DFT results

MgTa2Pd9 (space group P4/mmm), neutral Ta vacancy, 24-atom cell / r2SCAN meta-GGA / mean radial displacement of the defect's first coordination shell (positive outward) -0.003 angstrom / maximum atomic displacement in the host lattice 0.157 angstrom
Hf<sub>3</sub>B<sub>2</sub>Bi (space group P6<sub>3</sub>/mmc), neutral Bi vacancy, periodic cell with 36 atoms / r2SCAN meta-GGA / mean radial displacement of the defect's first coordination shell (positive outward) 0.008 angstrom / maximum atomic displacement in the host lattice 0.030 angstrom
HgZn5S3Te3 (space group P3m1), neutral Zn-on-Te antisite (site 2 of 3), 36-atom cell / r2SCAN meta-GGA / mean radial displacement of the defect's first coordination shell (positive outward) -0.121 angstrom / maximum atomic displacement in the host lattice 0.195 angstrom
ordered Hg<sub>0.5</sub>Mg<sub>0.5</sub>Te (space group R3m), neutral Hg antisite on the Te site (next to 1 Hg and 3 Mg), periodic cell with 28 atoms / r2SCAN meta-GGA / mean radial displacement of the defect's first coordination shell (positive outward) -0.053 angstrom / maximum atomic displacement in the host lattice 1.854 angstrom
Sc<sub>4</sub>IrPt<sub>2</sub>Zn (space group R-3m), neutral Pt antisite on the Ir site, periodic cell with 32 atoms / r2SCAN meta-GGA / mean radial displacement of the defect's first coordination shell (positive outward) 0.019 angstrom / maximum atomic displacement in the host lattice 0.024 angstrom
Ti2Ir2CoCuAl2 (space group P-4m2), neutral Co vacancy, 32-atom cell / r2SCAN meta-GGA / mean radial displacement of the defect's first coordination shell (positive outward) -0.056 angstrom / maximum atomic displacement in the host lattice 0.087 angstrom
Cd5Zn2S4Se3 (space group R3m), neutral Se vacancy (site 1 of 3), 42-atom cell / r2SCAN meta-GGA / mean radial displacement of the defect's first coordination shell (positive outward) -0.377 angstrom / maximum atomic displacement in the host lattice 0.591 angstrom
ScCo4Al8 (space group I4/mmm), neutral Co vacancy, 26-atom cell / r2SCAN meta-GGA / mean radial displacement of the defect's first coordination shell (positive outward) 0.010 angstrom / maximum atomic displacement in the host lattice 0.085 angstrom
Ta<sub>2</sub>Nb<sub>2</sub>MoSe<sub>10</sub> (space group R3m), neutral Se vacancy (site 8 of 10), periodic cell with 45 atoms / r²SCAN+D3(BJ) / mean radial displacement of the defect's first coordination shell (positive outward) 0.258 angstrom / maximum atomic displacement in the host lattice 0.620 angstrom
Cs2PtSSe (space group Imm2), neutral S-on-Se antisite, 35-atom cell / r2SCAN meta-GGA / mean radial displacement of the defect's first coordination shell (positive outward) -0.049 angstrom / maximum atomic displacement in the host lattice 0.052 angstrom
Ba<sub>2</sub>CuPoO<sub>6</sub> (space group Fm-3m), neutral Cu antisite on the Po site, periodic cell with 40 atoms / r2SCAN meta-GGA / mean radial displacement of the defect's first coordination shell (positive outward) -0.055 angstrom / maximum atomic displacement in the host lattice 0.138 angstrom
TaW<sub>3</sub>Mo<sub>2</sub>N<sub>6</sub> (space group Cm), neutral Mo vacancy (site 1 of 2), periodic cell with 36 atoms / r2SCAN meta-GGA / mean radial displacement of the defect's first coordination shell (positive outward) 0.043 angstrom / maximum atomic displacement in the host lattice 0.122 angstrom